Computed values

Q: What does DD-PBE0 on HSE06 geometries give for Rh on the Al site (Rh_Al) in alpha-aluminum oxide (charge -2, spin 1, about C3 symmetry, nucleus: Al with 6 O at 1.91 to 1.93 Å, 2.66 Å from the atom with the most spin)?
A: The ²⁷Al C_Q is 1.70 MHz and the N↑ − N↓ in the atom's Voronoi cell is -0.004 electrons.

Q: What does r²SCAN on HSE06 geometries give for Hg on the Al site (Hg_Al) in wurtzite aluminum nitride [P63mc] (charge +1, spin 1, about Cs symmetry, nucleus: Al with 4 N at 1.88 to 1.90 Å, 1.9 Å from the atom with the most spin)?
A: The ²⁷Al C_Q is 4.06 MHz and the N↑ − N↓ in the atom's Voronoi cell is -0.001 electrons.